A carbon interstitial in VSi2 [P6222] (ground-state configuration, C adjacent to 4 Si and 4 V, for CH4 reacting to give dissolved C and free H2) was studied in RPBE on rescaled r2SCAN geometries (remark: not checked against measurements), where its dissolution energy neglecting zero-point vibrations equals 4.18 eV and its solution energy including r2SCAN zero-point energy equals 3.63 eV.
Within DLPNO-CCSD(T)/CBS//B3LYP-D4 plus ωB97M-V/SMD solvation, the aqueous reaction H2O + ZrF3(NH2) → NH3 + ZrF3(OH) (undissociated molecules at 1 mol/L in pure water, no explicit solvent) (remark: checked against only a few measurements) is found to have a change in Gibbs energy on reaction at 25 °C of -72.3 kJ mol⁻¹.
Within r2SCAN ΔSCF on r2SCAN+rVV10 geometries, a Si atom (in SiH3; bonded to 3 H, and to N of the surface) of the adsorbed product of the step N-H* + SiH3(NiPr2) → N-SiH3* + HNiPr2 on TiN(111), with a full layer of NH in the places of the next N (coverage 1.08 per nm²) (remark: not checked against measurements; an idealized termination; the product may have lower forms) is found to have an initial-state part of the Si 2p3/2 shift (relative to Si bonded to 3 H and N in gaseous SiH3(NiPr2), after adding the adsorbate-free surface's work function) of -0.83 eV.
Within rev-vdW-DF2, SiH3 on Si-precovered Rh(211) (3.7 Si/nm²) (slab cell with a surface area of 1.07 nm²) (remark: an adsorbed state may be short-lived) is found to have a shortest adsorbate-to-substrate Si–Rh bond distance of 2.29 Å, a shortest adsorbate-to-substrate H–Rh bond distance of 1.65 Å and a longest silicon-hydrogen bond length in the adsorbate of 1.84 Å.
An In atom (in C2H6In; bonded to 2 C, and to 2 P of the surface) of the adsorbed product of the step InMe3 → InMe2* + Me* on clean InP(110) (surface coverage 0.68 nm⁻²) was studied in r2SCAN+rVV10 (remark: the product may have lower forms), where its shortest In-C bond distance equals 2.16 Å, its longest In–C bond equals 2.17 Å, its closest In–P contact distance to the surface equals 2.67 Å, its max. In-P bond length (adsorbate-substrate) equals 2.83 Å and its z − z(top heavy atom of the adsorbate-free surface) equals 1.6 Å.
Au(100) slab, initially bare, with S surface coverage of 0.7 atoms per square nanometre (1.34 nm² slab cell) was studied in RPBE//r2SCAN+rVV10 (remark: r2SCAN+rVV10 missed its lab check on level shifts), where its Φ equals 4.93 eV and its Δφ vs. the unmodified surface equals 0.08 eV.
a Si vacancy defect near the (001) Si/Si3N4 interface (2.5 Å into the Si from interface 1, Si coordination 4) was studied in HSE06 hybrid DFT (remark: one site in one model; its rebonding leaves an atom further out short of a bond), where its spin-only total magnetic moment of the supercell, charge state 0 equals 0.00 Bohr magnetons and its nearest Si–Si spacing across the vacancy for q = 0 equals 2.52 Å.
An ordered monolayer of the carboxylic acid C7H6O2 (R-COOH → RCOO* + H*, R = phenyl, H* on a surface anion) on bare AlN(10-10) was studied in r2SCAN+rVV10 on rev-vdW-DF2 geometries (remark: this kind of calculation missed its lab check), where its grafting density σ with minimum energy per molecule (σ = 2.59, 3.24 or 4.32) equals 3.24 molecules/nm².